First-principles data

Mo3Al (Pm-3n, #223), point defect K_Mo
functional: RPBE on r2SCAN geometries
remark: not checked against measurements
solution energy of K relative to bulk K and bulk Mo: 7.10 eV

Ti5Si3 (P6_3/mcm, #193), point defect Sb_Ti, lowest-energy inequivalent site, rich limits bounded by the elemental phases or spontaneous vacancy formation, competing compounds not considered
functional: RPBE on r2SCAN geometries
remark: not checked against measurements
Sb impurity formation energy in the Ti-rich limit, referenced to bulk Sb: 2.71 eV
Sb impurity formation energy in the Si-rich limit, referenced to bulk Sb: 1.51 eV

MoC (P-6m2, #187), point defect Mg_i
functional: r²SCAN
remark: not checked against measurements
E_sol(Mg) vs. bulk Mg: 7.93 eV

TiB2 (P6/mmm, #191), point defect Mg_Ti
functional: RPBE on r2SCAN geometries
remark: not checked against measurements; may not be converged with the cell's size
solution energy of Mg relative to bulk Mg and bulk Ti: 3.08 eV

MoN (Pnma), Ge on Mo's site, rich limits set by the pure elements or spontaneous vacancies, ignoring other compounds
functional: r²SCAN
remark: not checked against measurements; the perfect host can distort, which makes this less sure
Ge impurity formation energy in the Mo-rich limit, referenced to bulk Ge: 3.70 eV
Ge impurity formation energy in the N-rich limit, referenced to bulk Ge: 2.67 eV

WN (Pm-3m, #221), point defect Pt_W
functional: PBEsol on r2SCAN geometries
remark: not checked against measurements
solution energy of Pt relative to bulk Pt and bulk W: 3.16 eV

one Ge atom inserted into an a-C:H network containing 36% hydrogen, defect charge +1, E_F at mid-gap, mean over cells (lowest-energy site in each)
functional: HSE06 on r2SCAN geometries
remark: not checked against measurements; the glass is a bond-switching model; charge or spin leaves the guest in some cells; the glass settled further in some cells
solution energy relative to a free germanium atom: -0.02 eV

TiSi (Pnma, #62), point defect K_Si, chemical-potential range limited by precipitation of the pure elements or by vacancies forming spontaneously, without other compounds as competing phases
functional: RPBE on r2SCAN geometries
remark: not checked against measurements
K impurity formation energy in the Ti-rich limit, referenced to bulk K: 5.41 eV
K impurity formation energy in the Si-rich limit, referenced to bulk K: 6.89 eV

RuSi (Pm-3m, #221), point defect Rh_Ru
functional: PBEsol on r2SCAN geometries
remark: not checked against measurements
solution energy of Rh relative to bulk Rh and bulk Ru: 0.19 eV

OsAl (Pm-3m), Pt on Al's site, rich limits set by the pure elements or spontaneous vacancies, ignoring other compounds
functional: optB86b-vdW on r2SCAN geometries
remark: not checked against measurements
Pt impurity formation energy in the Os-rich limit, referenced to bulk Pt: 0.97 eV
Pt impurity formation energy in the Al-rich limit, referenced to bulk Pt: 1.71 eV

excess Ag atom in non-crystalline ZrSiO4, defect charge +2, E_F at mid-gap, mean over cells (lowest-energy site in each)
functional: r2SCAN+rVV10 on r2SCAN geometries
remark: not checked against measurements; a learned potential made the glass
solution energy with bulk silver as the reference state: 2.36 eV
solution energy relative to a free silver atom: -0.81 eV

VSi2 (P6_222, #180), C trapped at a vacancy of V, C adjacent to 4 Si and 1 V, including the cost of creating the vacancy, CH4 as C source with H2 as by-product, elemental reservoir for the removed V
functional: r2SCAN+rVV10 on rescaled r2SCAN geometries
remark: not checked against measurements
solution energy without ZPE correction: 6.43 eV
ZPE-corrected solution energy (ZPE from r2SCAN): 5.87 eV

amorphous As2Se3, one He atom, at one cell's lowest site, centred 3.2 Å from the nearest atom of the undisturbed glass, closest contact He to As 3.24 Å
functional: r2SCAN+rVV10
remark: not checked against measurements; a learned potential made the glass
ΔE_sol (free gas → dissolved state, negative if exothermic): -0.01 eV
zero-point correction to the dissolution energy: 0.02 eV

excess Ti atom in non-crystalline Al3O3N, defect charge +3, E_F at mid-gap, mean over cells (lowest-energy site in each)
functional: r2SCAN+rVV10 on r2SCAN geometries
remark: not checked against measurements; a learned potential made the glass; the glass settled further in some cells
solution energy with bulk titanium as the reference state: -0.24 eV
solution energy relative to a free titanium atom: -5.12 eV

excess Ga atom in non-crystalline La2Si2O7, defect charge +3, E_F at mid-gap, mean over cells (lowest-energy site in each)
functional: PBEsol on r2SCAN geometries
remark: not checked against measurements; a learned potential made the glass
solution energy with bulk gallium as the reference state: -0.42 eV
solution energy relative to a free gallium atom: -3.49 eV

Ti2N (P42/mnm), Ga on N's site
functional: optB86b-vdW on r2SCAN geometries
remark: not checked against measurements
Ga impurity formation energy, referenced to bulk Ga and N2: 6.89 eV

excess Ni atom in non-crystalline Si4O5N2, defect charge +2, E_F at mid-gap, mean over cells (lowest-energy site in each)
functional: HSE06 on r2SCAN geometries
remark: not checked against measurements; a learned potential made the glass
solution energy relative to a free nickel atom: -0.73 eV

excess Co atom in non-crystalline ZrO2, defect charge +3, E_F at mid-gap, mean over cells (lowest-energy site in each)
functional: DD-PBE0 on r2SCAN geometries
remark: not checked against measurements; a learned potential made the glass
solution energy relative to a free cobalt atom: -3.67 eV

Ti (P63/mmc), K on Ti's site
functional: RPBE on r2SCAN geometries
remark: not checked against measurements
E_sol(K) vs. bulk K: 4.64 eV

Ta4N5 (I4/m, #87), point defect Zr_Ta, chemical-potential range limited by precipitation of the pure elements or by vacancies forming spontaneously, without other compounds as competing phases
functional: r²SCAN
remark: not checked against measurements
Zr impurity formation energy in the Ta-rich limit, referenced to bulk Zr: -1.33 eV
Zr impurity formation energy in the N-rich limit, referenced to bulk Zr: -3.29 eV

Ti2CN (I41/amd), Na on Ti's site, an ordered alloy
functional: optB86b-vdW on r2SCAN geometries
remark: not checked against measurements
solution energy of Na relative to bulk Na and bulk Ti: 4.95 eV

excess Ir atom in non-crystalline Si2N2O, q = 0, average of the lowest-energy sites of the cells
functional: r²SCAN
remark: not checked against measurements; a learned potential made the glass; the guest binds to a flaw of the glass in some cells
solution energy with bulk iridium as the reference state: 2.35 eV
solution energy relative to a free iridium atom: -4.76 eV

MoP (P-6m2, #187), point defect Rh_i
functional: optB86b-vdW on r2SCAN geometries
remark: not checked against measurements
E_sol(Rh) vs. bulk Rh: 4.55 eV

PtAl2 (Fm-3m), Mg on Al's site, rich limits set by the pure elements or spontaneous vacancies, ignoring other compounds
functional: RPBE on r2SCAN geometries
remark: not checked against measurements
Mg impurity formation energy in the Pt-rich limit, referenced to bulk Mg: -0.85 eV
Mg impurity formation energy in the Al-rich limit, referenced to bulk Mg: 0.47 eV